Simulation summary

r2SCAN+rVV10 predicts that the band of the bend of CH bonded to two C and Hf (the 4th highest in wavenumber of 5 such; 2 modes per cell) at the reacting site before the step O-H* + O-Hf(C5H5)(NMe2)2* → (O)2Hf(C5H5)(NMe2)* + HNMe2 (earlier: HfCp(NMe2)3 binds at O-H and loses NMe2 as HNMe2) on a-SiO2 surface at a coverage of 4.1 OH/nm² (in-plane cell area of 1.5 nm²) (remark: such values missed their lab check in r2SCAN+rVV10; one small patch, and a learned potential made the glass) has a harmonic wavenumber (intensity-weighted mean) of 919 cm-1 and a harmonic wavenumber with D in place of H of 742 cm-1.
r2SCAN+rVV10 predicts that a gain peak (mostly the Si-H stretch of SiH bonded to three Si) in the infrared difference spectrum (after less before, reacting groups only, field normal to the surface, 20 cm-1 line width) of the step SiH2Cl2(g) → SiH2Cl* + Cl* (at two bonded surface atoms (bare Si and bare Si)) on otherwise H-covered Si(110) (1.3 nm² cell) (remark: the product may have lower forms) has a harmonic wavenumber of 2178 cm-1.
rev-vdW-DF2 gives the band of the N-H stretch of hydrogen-bonded NH bonded to two Si (2 modes per cell) at the reacting site after the step N-H* + SiMe2(NMe2)2 → N-SiMe2(NMe2)* + HNMe2 on β-Si3N4(0001) with 6.0 NH2 and 6.0 NH per nm² (1.5 nm² cell) (remark: such values missed their lab check in r2SCAN+rVV10; the product may have lower forms) a harmonic wavenumber (intensity-weighted mean) of 3204 cm-1.